DFT results

Compound & System & Functional & Remark & Result \\
\hline
reactant complex of the gas-phase abstraction Rh(cod)Cp + F → Rh(cyclo[CH2CH2CHCHCH2CHCHCH])Cp + HF & doublet; cod: 1,5-cyclooctadiene & PW6B95-D3(BJ)//ωB97X-D3(BJ) & not checked against measurements & enthalpy at 298 K with respect to the infinitely separated reactants -204.3 kJ mol⁻¹ \\
amorphous oxide with a metal composition of In:Ga:Zn = 10:1:1 & In atom (with a share of the trapped electrons; neighbours O at 2.07, 2.09 and 2.20 Å; nearest metal In at 2.86 Å; 1.93 Å from the defect) at an O vacancy (charge 0; the missing O was bonded to 4 In; nearest metals In at 1.5 Å, In at 1.9 Å, In at 2.4 Å, In at 2.6 Å and In at 3.7 Å) & LAK on r²SCAN geometries & such values missed their lab check, which had only other elements; a learned potential made the glass; includes a lasting rearrangement of the glass & ¹¹⁵In quadrupolar coupling constant C_Q 245 MHz; η$_{Q}$ 0.87 \\
dissociation of adsorbed CH$_{3}$CCH$_{2}$ into adsorbed CH$_{3}$CCH and H on Si/Ti-terminated C54 TiSi$_{2}$(131) (a < b < c setting) & - & rev-vdW-DF2 & - & C-H separation at the saddle point for the dissociating bond 1.43 angstrom; ν‡ (magnitude of the imaginary frequency, fixed slab) 775 1/cm; q$_{ads}$(TS), net Bader charge -1.73 e; zero-point energy correction to the forward activation energy -0.10 eV \\
reaction (CH3)2NNH2* → N(CH3)2* + NH2* on Rh(111) precovered with 2.5 Me-amd per nm² & 1.57 nm² cell, Me-amd: N,N'-dimethylacetamidinate & rev-vdW-DF2 & this method missed its lab check on clean surfaces' barriers & E$_{TS}$ − E$_{IS}$, with the adsorbed reactant as initial state 0.37 eV \\
SiGe (F-43m) with O on 1.56% of the Si sites (3.7×10²⁰ cm⁻³) & ordered alloy, periodic array of neutral dopants, at the undoped r2SCAN lattice, site symmetry 3m, no spin-orbit coupling & r2SCAN & not checked against measurements; another form is close in energy, and other methods may prefer it & rms electron–impurity matrix element times supercell volume at momentum transfer 0.57 Å⁻¹, 0.04 eV from the band edge 55 eV Å³ \\
hydroxylated α-Al2O3(0001), with 15.3 bridging OH per nm² & band of the antisymmetric C-H stretch of CH2 bonded to C and Ru (2 modes per cell) at the reacting site after the step Ru(dmbd)(CO)3 → Ru(dmbd)(CO)2* + CO (dmbd = 2,3-dimethylbutadiene), 1.4 nm² cell & r²SCAN+rVV10 & such values missed their lab check in r2SCAN+rVV10; the product may have lower forms & intensity-weighted band center in the harmonic approximation 3150 1/cm; band position with Morse anharmonic correction 3020 1/cm; ω$_{harm}$ (D in place of H) 2343 1/cm \\
F-covered α-cristobalite SiO$_{2}$(101), 4.9 F per nm² & ligand transfer F* + BI3 → I* + BFI2, which hands I to a top Si atom (originally bonded to 3 O and 1 F), cell area 1.63 nm² & ωB97M-V//r²SCAN+rVV10 & not checked against measurements & ΔE$_{ads}$ before reaction (negative if bound) -0.46 eV; energy of reaction between the separated reactants and the separated products -0.11 eV; reaction energy to the adsorbed products, referenced to the separated reactants, excluding desorption -0.55 eV; E$_{des}$(product) 0.43 eV \\
4H-SiC & Ti–C defect pair (Ti$_{\mathrm{Si}}$–C$_{\mathrm{Si}}$), 4H polytype, charge -1, spin 1/2, on the quasi-cubic site of Si and the quasi-cubic site of Si, about C1 symmetry, nucleus: Ti with 4 C at 2.05 to 2.10 Å, part of the defect and with the most spin & HSE06 & - & atomic spin population (Voronoi partitioning) 0.784 electrons; PAW-sphere s spin population of the atom 0.008 electrons; PAW-sphere p spin population of the atom 0.006 electrons; d contribution to the site's PAW-sphere spin magnetisation 0.718 electrons \\